non-crystalline SiO$_2$ with 4.1 surface OH groups per square nanometer, reaction OH* + HCOOH → O2CH* + H2O, 1.45 nm² cell, gas at 10 Pa / transition-state theory on HSE06-D3(BJ)//r2SCAN+rVV10 (remark: r2SCAN+rVV10 missed its lab check on sticking probabilities; a higher saddle may lie on the way; an unconfirmed saddle; one patch of a glass that a learned potential made; other bonds change too; the slab has a lower form; with estimated vibrations) / common logarithm of the net per-site reaction rate in s⁻¹ at 150 °C, competition from other reactions ignored -2.6 / common logarithm of the net per-site reaction rate in s⁻¹ at 250 °C, competition from other reactions ignored -2.3 / common logarithm of the net per-site reaction rate in s⁻¹ at 350 °C, competition from other reactions ignored -2.1 / common logarithm of the net per-site reaction rate in s⁻¹ at 450 °C, competition from other reactions ignored -1.9
reduced-density amorphous InGaZnO$_4$ (ρ = 5.24 g cm⁻³), Zn atom (bonded to 4 O at 1.90 to 2.28 Å), defect-free, quenched sample 7 / LAK on r2SCAN geometries (remark: such values missed their lab check; a learned potential made the glass) / ⁶⁷Zn C_Q 29.9 MHz
O(2×2)/Ru(0001) surface with hcp-site O at 1/4 ML coverage, surface Ru atom (bonded to O and 9 Ru, and to 2 C of the adsorbate; 0.9 Å below the adsorbate-free surface's top heavy atom) beside the adsorbed product of the step Ru(dmbd)(CO)3 → Ru(dmbd)(CO)2* + CO* (dmbd = 2,3-dimethylbutadiene), coverage 0.99 per nm² / r2SCAN on r2SCAN+rVV10 geometries (remark: the product may have lower forms) / net Bader charge of the ruthenium atom in the ground state 0.39 e / Ru Bader charge (core-hole state, incl. hole charge) 0.06 e